At the r2SCAN+D3(BJ)-ATM level, C12H4Cl4S4 (P21/c) (at 4 GPa) shows a directionally averaged hole effective mass (harmonic mean) of 4.458 m0.
According to hybrid DFT (HSE06), Cs2NaYbCl6 (Fm-3m) (+1.2% biaxial strain in the (001) plane) (remark: doubtful) has a directionally averaged hole effective mass (harmonic mean) of 1.915 m0.
According to DFT-PBEsol, indium tin oxide (InSnO3) (P-31m, #162) has a directionally averaged hole effective mass (harmonic mean) of 0.780 m0, a G_Hill of 28.50 GPa, a Hill-averaged Young's modulus of 77.01 GPa, an elastic stiffness constant C11 of 160.7 GPa and an elastic stiffness constant C12 of 67.35 GPa.
According to TASK, Sc2Al2B3N7 (Imm2, #44) (on the lattice of Ga2Al2B3N7) (remark: doubtful) has a directionally averaged hole effective mass (harmonic mean) of 1.741 m0.
At the DFT-PBEsol level, YSc2Al2N5 (C2/m) (-1% biaxial strain in the (001) plane) shows a directionally averaged hole effective mass (harmonic mean) of 0.457 m0, a strain energy of 3.425 meV/atom and an average of the two in-plane principal stresses (tension taken as positive) of -4.986 GPa.
At the r2SCAN+D3(BJ) level, tin oxide (SnO) (Pmn2_1, #31) shows a directionally averaged hole effective mass (harmonic mean) of 0.721 m0.
At the PBEsol+D3(BJ) level, α-UCdO4 shows a directionally averaged hole effective mass (harmonic mean) of 1.278 m0.
At the r2SCAN+D3(BJ) level, GaAl2B2As5 (R3m, #160) shows a directionally averaged hole effective mass (harmonic mean) of 0.233 m0.
According to DFT (LDA), C2H4N4 (P21/c) (at 1.5 GPa) (remark: doubtful) has a directionally averaged hole effective mass (harmonic mean) of 8.747 m0.
According to DFT-PBEsol, Ba3RhC3N3 (P63/m) (at 2 GPa) has a directionally averaged hole effective mass (harmonic mean) of 1.185 m0.
At the DFT-PBEsol level, barium lanthanum niobium oxide (BaLa2Nb2O9) (I4/mmm, #139) (+1% uniaxial strain along [100], other dimensions held) shows a directionally averaged hole effective mass (harmonic mean) of 1.811 m0, a strain energy of 1.169 meV/atom and a σ (uniaxial, tension positive) of 3.076 GPa.
According to GLLB-SC, ordered RbTe0.75Se0.25 (Pm, #6) (+1.5% biaxial strain in the (001) plane) has a directionally averaged hole effective mass (harmonic mean) of 0.855 m0.